{"compound": "adsorbed Ir(acac)(CO)2 → adsorbed Ir(CO)2 + adsorbed acac on Ir(111) pre-covered by NH at 3.7 nm⁻²", "system": "1.61 nm² cell, acac: acetylacetonate", "method": "r2SCAN+rVV10//rev-vdW-DF2", "remark": "the same calculation in rev-vdW-DF2 missed its lab check on clean surfaces' barriers; the layer has a lower arrangement that the search missed; the barrier may be far too high, as the path may not begin at the reactant's lowest pose; the layer rearranges into a higher form than its reference, and a lower one may exist; the search may have missed a lower arrangement of the layer; DFT didn't follow the whole path", "activation barrier from the adsorbed reactant [eV]": 1.49, "energy of the transition state relative to the gas-phase reactant [eV]": -1.70, "energy of the transition state less that on the clean surface, both relative to the gas [eV]": 0.70}
{"compound": "reaction Ru(C6H6)(chd)* → Ru(cyclo[CCHCHCHCHCH])(chd)* + H* on Ru(10-15)", "system": "chd: 1,3-cyclohexadiene", "method": "optB88-vdW//rev-vdW-DF2", "remark": "the same calculation in rev-vdW-DF2 missed its lab check; an adsorbate's ring lies on the surface, and has nearly left its metal", "activation barrier from the adsorbed reactant [eV]": 0.28}
{"compound": "reaction H2* → 2 H* on Si-terminated tetragonal WSi2(112) precovered with 8.0 Cl per nm²", "system": "slab cell with a surface area of 1.24 nm²", "method": "RPBE//rev-vdW-DF2", "remark": "the surface itself rearranges; the layer has a lower arrangement that the search missed; may include a further rebuilding of the surface; the saddle is mainly another motion than the bond's breaking; the reactant is unbound in this method, so this means little", "activation barrier from the adsorbed reactant [eV]": 0.87}
{"compound": "the reaction AlH2(Me-amd)* → AlH(Me-amd)* + H* on Al/Cu-terminated η2-CuAl(001) (axes b < c < a)", "system": "Me-amd: N,N'-dimethylacetamidinate", "method": "optB88-vdW//rev-vdW-DF2", "remark": "the same calculation in rev-vdW-DF2 missed its lab check; the barrier may be too low, as DFT didn't follow the whole path", "activation barrier from the adsorbed reactant [eV]": 0.65, "energy of the transition state relative to the gas-phase reactant [eV]": -1.85}
{"compound": "the reaction CH3C* → CH2C* + H* on Al-terminated D023-ZrAl3(110)", "method": "rev-vdW-DF2", "remark": "this method missed its lab check", "activation barrier from the adsorbed reactant [eV]": 0.58}
{"compound": "Mo(OH)Cl4* → MoCl4* + OH* on Si-terminated Mo5Si3(110)", "method": "r2SCAN+rVV10//rev-vdW-DF2", "remark": "the same calculation in rev-vdW-DF2 missed its lab check", "activation barrier from the adsorbed reactant [eV]": 0.31}
{"compound": "reaction AlH3(N(CH3)3)* → AlH2(N(CH3)3)* + H* on Al/Co-terminated CoAl(110) precovered with 6.6 CO per nm²", "system": "slab cell with a surface area of 0.91 nm²", "method": "r2SCAN+rVV10//rev-vdW-DF2", "remark": "the same calculation in rev-vdW-DF2 missed its lab check on clean surfaces' barriers; the saddle has no imaginary mode on a rigid slab; the slab's lower magnetic state isn't used", "activation barrier from the adsorbed reactant [eV]": 1.03, "energy of the transition state relative to the gas-phase reactant [eV]": -2.52, "energy of the transition state less that on the clean surface, both relative to the gas [eV]": 1.35}
{"compound": "reaction Hf(CH3O)(MeCp)* → Hf(CH3O)* + (MeCp)* on Hf/N-terminated HfN(100)", "method": "r2SCAN+rVV10//rev-vdW-DF2", "remark": "the same calculation in rev-vdW-DF2 missed its lab check", "activation barrier from the adsorbed reactant [eV]": 2.00}
{"compound": "CCHCH2CCCHCHC* → CCH2CHC* + CCHCHC* on Rh(211) precovered with 5.6 O atoms/nm²", "system": "slab cell with a surface area of 1.07 nm²", "method": "rev-vdW-DF2", "remark": "this method missed its lab check on clean surfaces' barriers; the surface itself rearranges; the layer rearranges into a higher form than its reference, and a lower one may exist; the barrier may be too high, as the path starts above the reactants' lowest state; the saddle has no imaginary mode on a rigid slab; the search may have missed a lower arrangement of the layer", "activation barrier from the adsorbed reactant [eV]": 1.53}
{"compound": "Al(CH3)3Cl* → Al(CH3)2Cl* + CH3* on Al-terminated NiAl(100)", "method": "RPBE//rev-vdW-DF2", "remark": "a bond is so stretched that an adsorbate may be little more than its pieces", "activation barrier from the adsorbed reactant [eV]": 0.15}
{"compound": "the reaction SiF2I2* → SiF2I* + I* on Si-terminated ZrSi2(021) (axes c < a < b)", "method": "r2SCAN+rVV10//rev-vdW-DF2", "remark": "the same calculation in rev-vdW-DF2 missed its lab check; the saddle has no imaginary mode on a rigid slab; the saddle is mainly another motion than the bond's breaking", "activation barrier from the adsorbed reactant [eV]": 0.07, "energy of the transition state relative to the gas-phase reactant [eV]": -0.49}
{"compound": "reaction cyclo[CH2CH2CH2CH2CHCH]* → cyclo[CH2CH2CH2CHCHCH]* + H* on Si/Ti-terminated C54-TiSi2(131) (axes a < b < c)", "method": "r2SCAN+rVV10//rev-vdW-DF2", "remark": "the same calculation in rev-vdW-DF2 missed its lab check", "activation barrier from the adsorbed reactant [eV]": 0.49, "energy of the transition state relative to the gas-phase reactant [eV]": -0.79}
{"compound": "the reaction AlClF2* → AlClF* + F* on Al-terminated Ni2Al3(10-11)", "method": "rev-vdW-DF2", "remark": "this method missed its lab check", "activation barrier from the adsorbed reactant [eV]": 0.54, "energy of the transition state relative to the gas-phase reactant [eV]": -2.04}
{"compound": "reaction MoO2(acac)2* → MoO2(acac)* + acac* on Mo(110) precovered with 5.7 CH3 per nm²", "system": "1.75 nm² cell, acac: acetylacetonate", "method": "RPBE//rev-vdW-DF2", "remark": "only an estimate, as no saddle converged", "activation barrier from the adsorbed reactant [eV]": 1.71, "energy of the transition state relative to the gas-phase reactant [eV]": 1.56, "energy of the transition state less that on the clean surface, both relative to the gas [eV]": 4.07}
{"compound": "the reaction Al(CH3)3* → Al(CH3)2* + CH3* on Al-terminated Al3Ta(110) precovered with 8.6 Cl per nm²", "system": "1.4 nm² cell", "method": "rev-vdW-DF2", "remark": "this method missed its lab check on clean surfaces' barriers; the surface itself rearranges; the layer rearranges into a lower form than its reference; the layer has a lower arrangement that the search missed; counts from the reactant's rearranged layer; the top may be too high, as its layer is in a higher form than the reactant's; may include a further rebuilding of the surface; only an estimate, as no saddle converged", "activation barrier from the adsorbed reactant [eV]": 0.83}
{"compound": "H elimination from adsorbed SiHCl3 to adsorbed SiCl3 on Si-terminated CoSi2(111) carrying 4.0 Cp/nm²", "system": "slab cell with a surface area of 1.49 nm²", "method": "rev-vdW-DF2", "remark": "this method missed its lab check on clean surfaces' barriers; the layer has a lower arrangement that the search missed; the barrier may be too low, as DFT didn't follow the whole path", "activation barrier from the adsorbed reactant [eV]": 1.52, "energy of the transition state relative to the gas-phase reactant [eV]": 1.08}
{"compound": "reaction AlH3(N(CH3)3)* → AlH2(N(CH3)3)* + H* on Al-terminated Al3Ti(110) precovered with 7.1 CH3 per nm²", "system": "slab cell with a surface area of 1.4 nm²", "method": "RPBE//rev-vdW-DF2", "remark": "an adsorbed state may be short-lived; the layer has a lower arrangement that the search missed; the layer rearranges into a higher form than its reference, and a lower one may exist; the search may have missed a lower arrangement of the layer; the layer is metastable; the reactant is unbound in this method, so this means little", "activation barrier from the adsorbed reactant [eV]": 0.29}
{"compound": "the reaction CH3CH2CH2C* → CH3CH2CHC* + H* on Al/Cu-terminated θ-CuAl2(101)", "method": "rev-vdW-DF2", "remark": "this method missed its lab check", "activation barrier from the adsorbed reactant [eV]": 0.94}
{"compound": "elementary step AlH(CH3)2* → AlH(CH3)* + CH3* over the Al termination of RuAl(100) in the presence of preadsorbed fluorine (13.0 atoms/nm²)", "system": "slab cell with a surface area of 1.07 nm²", "method": "RPBE//rev-vdW-DF2", "remark": "the surface itself rearranges; the barrier may be too high, as the path starts above the reactants' lowest state; the saddle has no imaginary mode on a rigid slab; the layer rearranges into a higher form than its reference, and a lower one may exist; the saddle is mainly another motion than the bond's breaking", "activation barrier from the adsorbed reactant [eV]": 1.64}
{"compound": "the reaction SiI2OCH3* → CH3O* + SiI2* on Si-terminated HfSi(210) (axes b < c < a)", "method": "rev-vdW-DF2", "remark": "this method missed its lab check", "activation barrier from the adsorbed reactant [eV]": 0.63}
{"compound": "decomposition of chemisorbed or physisorbed Ti(CH3)Cl3 to surface-bound Ti(CH3)Cl2 and Cl on Si/Ti-terminated Ti5Si3(0001)", "method": "rev-vdW-DF2", "remark": "this method missed its lab check; the program warned about an electronic state; it probably has a faster way to split", "activation barrier from the adsorbed reactant [eV]": 0.13, "energy of the transition state relative to the gas-phase reactant [eV]": -2.74}
{"compound": "bromine loss from adsorbed SiBr4 (SiBr4* → SiBr3* + Br*) on the Mo/Si-terminated (110) slab of tetragonal MoSi2", "method": "r2SCAN+rVV10//rev-vdW-DF2", "remark": "the same calculation in rev-vdW-DF2 missed its lab check; the barrier may be too low, as DFT didn't follow the whole path", "activation barrier from the adsorbed reactant [eV]": 0.32, "energy of the transition state relative to the gas-phase reactant [eV]": -2.03}
{"compound": "reaction Ni(CH2CHCH2)(Cp)* → Ni(CH2CHCH)(Cp)* + H* on Ni-terminated δ-Ni2Si(100) (axes b < a < c) precovered with 1.9 CH2CHCH2 per nm²", "system": "slab cell with a surface area of 1.05 nm²", "method": "optB88-vdW//rev-vdW-DF2", "remark": "the same calculation in rev-vdW-DF2 missed its lab check on clean surfaces' barriers; the layer rearranges into a higher form than its reference, and a lower one may exist; an adsorbate's ring lies on the surface, and has nearly left its metal", "activation barrier from the adsorbed reactant [eV]": 0.76}
{"compound": "reaction SiH3Cl* → SiH3* + Cl* on Si-terminated IrSi(011) (axes b < a < c) precovered with 4.4 PF3 per nm²", "system": "slab cell with a surface area of 1.57 nm²", "method": "optB88-vdW//rev-vdW-DF2", "remark": "the same calculation in rev-vdW-DF2 missed its lab check on clean surfaces' barriers; only an estimate, as no saddle converged", "activation barrier from the adsorbed reactant [eV]": 0.73, "energy of the transition state relative to the gas-phase reactant [eV]": 0.33}